Computed values

## MoF3 adsorbed on Mo/N-terminated β-Mo2N(001)
rev-vdW-DF2 results
remark: this method missed its lab check
energy of adsorption (negative = exothermic): -4.79 eV
ΔEf (vs. Mo(s), HF(g), H2(g)): -3.28 eV

## 3C-SiC [F-43m], Sc on C's site, charge +3, Sc relaxed off the site, like an interstitial beside a vacancy, no free-carrier scattering
r2SCAN + T-matrix and Boltzmann transport results
remark: this method missed its lab check on dopants that give free carriers; the defect's scattering is probably a little low; rough, as an atom is too loosely held to be harmonic
number density of defects degrading the 300 K lattice thermal conductivity by 10%: 1.6e+18 cm^-3
number density of defects degrading the 300 K lattice thermal conductivity by 50%: 2.3e+19 cm^-3

## 5-atom Ti nucleus on a Ta(110) substrate, unreacted with the surface
PBEsol results
remark: the same calculation in r2SCAN+rVV10 missed its lab check
energy of the heaped or upright form less the flat-lying form: 1.53 eV

## amorphous InGaZnO4, O atom (bonded to 2 In and 1 Ga; 3.03 Å from the defect) at an O vacancy holding one H (charge -1; as H on metal; the missing O was bonded to 3 In and 1 Zn; nearest metals Zn at 1.6 Å, In at 1.9 Å, In at 2.4 Å, In at 2.4 Å and Ga at 3.5 Å)
r2SCAN results
remark: not checked against measurements; a learned potential made the glass; metals trap two of the electrons, and in HSE06 such forms are almost never as stable as charge +1; without the cell's charged background, about 0.2 eV higher per unit of positive charge; with the core hole its sign may differ
ΔEB(O 1s, initial state) with respect to the pristine-film O average: -0.51 eV
initial-state ΔBE(O 1s) vs. the same atom without the defect: -0.12 eV

## hydrogen-passivated germanium (001) surface with 2×1 periodicity, reaction H(g) + H* → H2(g) (abstraction by a radical) at a surface Ge atom, slab model with a 2.56 nm² lateral cell
r2SCAN+rVV10 results
remark: this method missed its lab check on barriers; no saddle was found
activation barrier relative to the start of the reaction pathway: 0.00 eV

## short-circuited Re(0001)/ZrO2(001)/Re(0001) capacitor with a polar Pca2_1 film, film thickness: 8 cation planes, electrodes: hcp Re strained to the film, interfaces: abrupt, single domain, P reference: cubic fluorite
LDA on r2SCAN+rVV10 geometries results
remark: the same calculation in r2SCAN+rVV10 missed its lab check; the electrode is strained by up to 6.0%; includes any change in the interface's bonding
change in electron Schottky barrier height on polarization reversal (P away from minus toward the electrode): -0.50 eV

## the Σ9 (771)/(-5-57)[1-10] asymmetric tilt grain boundary in fcc Ag
RPBE results
remark: not checked against measurements; a lower structure may exist
W_sep (work of separation): 0.90 J/m2

## substitutional H on an O site in amorphous indium gallium oxide (In/Ga = 1/5), defect charge +1, Ga–H bond of 1.62 Å, H to nearest O 2.63 Å
r2SCAN results
remark: a learned potential made the glass; this method's wavenumbers just missed their lab check
highest harmonic vibrational frequency of H: 1665 1/cm
QB(H): -0.47 e

## polar orthorhombic (Pca21) HfO2 with Gd on 12.5% of the cation sites and compensating vacancies on 3.12% of the O sites, (111) film, εxx = εyy = +2%, single SQS cell (Hf28Gd4O62)
LDA results
remark: not checked against measurements; the polar phase is strongly distorted
average clamped static dielectric constant: 28.4
out-of-plane static relative permittivity of the film, strain-clamped: 27.1
⟨ε∞⟩: 5.02
clamped static relative permittivity along a (long axis): 22.3
κ along b (static, fixed strain): 27.3
polar-axis (c) static dielectric constant, strain-clamped: 35.7

## second transition state in the aqueous cleavage of the Si-Si bond of SiH2-Si on an edge of a ten-atom cage cut from silicon and capped with H, as on a (100) face (a cluster model of silicon) by F⁻, 3 further explicit waters, etchant at 1 mol/L, direct path with no adduct; at this point: Si-O forms and H transfer
ωB97M-V/SMD//B3LYP-D4 results
IAO net charge q(Si) of the central atom: 0.93 e
IAO atomic charge on the departing Si atom: -0.21 e
forming-bond Si–O Wiberg index: 0.37

## Rh [Fm-3m], free-standing 1.1 nm thick (111) film, 5 atomic layers
r2SCAN results
remark: this method missed its lab check on elements' work functions; magnetic here, unlike the bulk, perhaps spuriously
work function Φ: 5.18 eV

## gas-phase reaction TiCl3(OPh) → TiCl3 + OPh
a collision-limit estimate on ωB97M(2)//PBE0-D3(BJ) results
remark: not checked against measurements
upper-bound log10 k(p→∞) at 200 °C, with k in s⁻¹: -17.7
upper-bound log10 k(p→∞) at 300 °C, with k in s⁻¹: -11.3
upper-bound log10 k(p→∞) at 400 °C, with k in s⁻¹: -6.9

## wurtzite AlN [P63mc], H on N's site, charge -1, 1 unpaired electron, H relaxed off the site, like an interstitial beside a vacancy, no free-carrier scattering, 1e20 defects/cm³, 300 K, relaxation-time approximation
HSE06 (partly with r2SCAN force constants) + T-matrix and Boltzmann transport results
remark: the same calculation in r2SCAN missed its lab check on dopants that give free carriers; the defect's scattering is probably a little low; leaves out scattering by the defect's spin or reorientation; the change in the bonds probably reaches beyond the atoms calculated; from a small supercell, whose images affect the defect strongly; rough, as a distortion around the defect is nearly unstable
frequency at which the cumulative κL reaches 50% of its total: 5.4 THz
cutoff phonon mean free path for 50% accumulation of κ_lat: 65 nm

## amorphous InGaO_x (In/Ga = 1/1), In atom (bonded to 5 O; 2.65 Å from the defect) at an O vacancy holding two H (charge 0; as two H on metals; the missing O was bonded to 1 In and 2 Ga; nearest metals Ga at 1.9 Å, Ga at 2.0 Å, In at 2.2 Å, In at 3.5 Å and Ga at 3.7 Å)
r2SCAN results
remark: such values missed their lab check, which had only other elements; a learned potential made the glass; the sign means little, as η is near 1
¹¹⁵In nuclear quadrupole coupling constant (C_Q): 296 MHz
quadrupolar asymmetry: 0.91

## As_Al in γ-TiAl(110) (Al termination, depth 2.7 Å), orientation given in four-atom-cell notation
rev-vdW-DF2 results
remark: this method missed its lab check on pure metals
energy change on replacing one aluminum atom with arsenic drawn from gaseous AsH3 less 3/2 H2, the removed atom going to solid aluminum: -1.05 eV
segregation energy ΔE_seg referenced to a like site 5.5 Å beneath the surface (negative values favour this site): 0.08 eV

## polar orthorhombic (Pca21) ZrO2 with Ba on 3.12% of the cation sites and compensating vacancies on 1.56% of the O sites, relaxed lattice parameters and positions (zero stress), one Zr31BaO63 SQS, no configurational averaging
PBEsol results
remark: not checked against measurements
BH: 192 GPa
G_VRH: 96 GPa

## a-Si3N4 with 4.3 NH2/nm² and 4.3 NH/nm², reaction N-H* + Ru(tmm)(CO)3 → N-Ru(CO)3(tmm·H)* (Ru(tmm)(CO)3 = tricarbonyl(trimethylenemethane)ruthenium) at a full inhibitor layer of butyltrihydroxysilane (bound by Si(nBu)(OH)3 + NH2* → SiC4H11O3* + NH3; 3.4 per nm²), at a gas pressure of 10 Pa, in a 1.16 nm² simulation cell
transition-state theory on HSE06-D3(BJ)//r2SCAN+rVV10 results
remark: not checked against measurements; from a constrained structure, not a true saddle; its edge-sharing tetrahedra may be unusually reactive; one patch of a glass that a learned potential made; the slab has a lower form; with estimated vibrations
lg(k/s⁻¹) for the reaction starting from the adsorbed state, 250 °C: -31.7

## the reaction Ni(EtCp)* → Ni* + (EtCp)* on Al/Ni-terminated NiAl(110)
optB88-vdW//rev-vdW-DF2 results
remark: the same calculation in rev-vdW-DF2 missed its lab check
reaction barrier measured from the adsorbed reactant: 1.79 eV

## LiF(s) [Fm-3m], etch reaction LiF(s) + HCl(g) → LiCl(g) + HF(g)
ωB97M-V//r2SCAN+rVV10 results
remark: only r2SCAN+rVV10 has a lab check's verdict
net reaction energy per atom removed: 2.55 eV

## In2O3 in the amorphous phase, O atom (bonded to 4 In; 2.88 Å from the defect) at interstitial H (charge +1; as a hydroxyl; nearest metals In at 2.6 Å, In at 2.6 Å, In at 2.7 Å, In at 3.1 Å and In at 3.3 Å)
r2SCAN results
remark: such values missed their lab check; a learned potential made the glass
¹⁷O quadrupolar coupling constant C_Q: -1.22 MHz
quadrupolar asymmetry: 0.40

## one Ti atom on a freestanding ML h-BN membrane with a tetra-vacancy (B site and its three nearest-neighbour sites empty)
RPBE on r2SCAN+rVV10 geometries results
remark: the same calculation in r2SCAN+rVV10 missed its lab check; the top is a crossing of two electronic states
relative energy of the permeation transition state (reference: isolated atom): -2.54 eV
saddle-point energy for permeation through the sheet, relative to an adatom on the pristine sheet: -2.17 eV

## clean NiSi(010) (Pnma setting, b the shortest axis), F atom (bonded to W; F-W 1.87 Å) of intact adsorbed WF6, areal coverage of 0.89 per square nanometer
PBEsol ΔSCF on r2SCAN+rVV10 geometries results
remark: its lab check passed, but had no case like this; the thin slab distorts; the surface is metastable, as it has a lower form; partly dissociated, with a bond stretched by over 18%; at best metastable, as a reacted form is lower
BE(F 1s) relative to the Fermi edge with single-line experimental calibration: 684.28 eV

## tellurantimony (antimony(III) telluride), interstitial sodium, at the chemical-potential limit giving the lowest formation energy, Δμ(Na) = -1.68 eV (elemental reference)
r2SCAN+rVV10 with HSE06 band edges results
remark: an unsure finite-size correction; a lower state may be missing; not checked against measurements
E_form at the VBM (q = +1): 0.56 eV
defect formation energy E^f for a mid-gap Fermi level: 0.78 eV

## H(O) substitutional point defect at the 180° domain wall with (010) wall plane in FE orthorhombic Pca2_1 Hf0.5Zr0.5O2, sign change of the tetragonal order parameter at a locally Pbca wall, polar sheets in register, layer-by-layer cation order along c, charge +1 defect at (x, y, z) = (0.25, 0.25, 0.25) of the nonpolar parent cell, 4-fold O site, one every 53 Å² of wall, O crosses the metal plane during wall migration
LDA on r2SCAN+rVV10 geometries results
remark: not checked against measurements
ΔE‡ for motion of the undefected domain wall, same area of wall: 0.766 eV